Computed values

rev-vdW-DF2 run on α-cristobalite SiO2(101) with 4.9 single silanols per nm², band of the rock of CH3 bonded to N (the higher in wavenumber of 2 such; one mode per cell) at the reacting site after the step O-HfCl3* + Me2NNH2 → O-HfCl2(NHNMe2)* + HCl (earlier: HfCl4 binds at O-H and loses Cl as HCl), 1.6 nm² cell (remark: not checked against measurements; the product may have lower forms) finished: integrated IR absorption intensity per cell, polarised along the surface normal = 2.0 km/mol